Simulation summary

aqueous equilibrium [MoO3(H2SiO4)]²⁻ + H4SiO4 + H2O ⇌ [MoO3(H3SiO4)2(H2O)]²⁻, ligand, in any protonation state: silicate by PBE0-D3(BJ)/SMD//B3LYP-D4 with no outer waters (remark: not checked against measurements, and ωB97M-V/SMD's mean absolute error on binding constants is 8.1 log units) → log K_eq at 25 °C -3.0
H⁺-consuming reaction of aqueous [NbOCl(OH)3(H2O)]⁻ with Cl⁻ yielding [NbOCl2(OH)2(H2O)]⁻ + H2O by ωB97M-V/SMD//B3LYP-D4 with 12 explicit outer waters (remark: not checked against measurements, and ωB97M-V/SMD's mean absolute error on binding constants is 1.8 log units) → log K_eq at 25 °C -1.8, ΔG°_rxn(25 °C) 10.3 kJ/mol
reaction [TiO(HPO4)(H2O)4] + H3PO4 ⇌ [TiO(H2PO4)2(H2O)3] + H2O in aqueous solution, ligand, in any protonation state: phosphate by PBE0-D3(BJ)/SMD//B3LYP-D4 with 12 explicit outer waters (remark: not checked against measurements, and ωB97M-V/SMD's mean absolute error on binding constants is 1.8 log units) → log K_eq at 25 °C 2.7
the aqueous equilibrium [Zr(OH)4(H2O)2] + CH4N2O ⇌ [Zr(CH4N2O)(OH)4(H2O)] + H2O, ligand, in any protonation state: urea by PBE0-D3(BJ)/SMD//B3LYP-D4 with 12 explicit outer waters (remark: not checked against measurements, and ωB97M-V/SMD's mean absolute error on binding constants is 1.8 log units) → log K_eq at 25 °C 1.0
aqueous equilibrium [TeCl3(OH)(H2O)] + Cl⁻ + H⁺ ⇌ [TeCl4(H2O)2] by PBE0-D3(BJ)/SMD//B3LYP-D4 with no outer waters and a literature proton hydration energy (remark: not checked against measurements, and ωB97M-V/SMD's mean absolute error on binding constants is 8.1 log units) → log K_eq at 25 °C 1.7
reaction [Zr(OH)4(H2O)2] + C2H8O7P2 ⇌ [Zr(C2H5O7P2)(OH)(H2O)4] + H2O in aqueous solution, ligand, in any protonation state: 1-hydroxyethane-1,1-diphosphonate by LC-ωPBE-D3(BJ)/SMD//B3LYP-D4 with no outer waters (remark: not checked against measurements, and ωB97M-V/SMD's mean absolute error on binding constants is 8.1 log units) → log K_eq at 25 °C 19.4
reaction [Sn(OH)4(H2O)2] + C6H6O2 ⇌ [Sn(C6H4O2)(OH)2(H2O)2] + 2 H2O in aqueous solution, ligand, in any protonation state: catecholate by ωB97M-V/SMD//B3LYP-D4 with no outer waters (remark: not checked against measurements, and ωB97M-V/SMD's mean absolute error on binding constants is 8.1 log units) → log K_eq at 25 °C 4.7, ΔG°_rxn(25 °C) -27.1 kJ/mol
aqueous ligand substitution [Sb(OH)3] + H⁺ + Cl⁻ → [SbCl(OH)2] + H2O by LC-ωPBE-D3(BJ)/SMD//B3LYP-D4 with no outer waters and a literature proton hydration energy (remark: not checked against measurements, and ωB97M-V/SMD's mean absolute error on binding constants is 8.1 log units) → log K_eq at 25 °C 9.1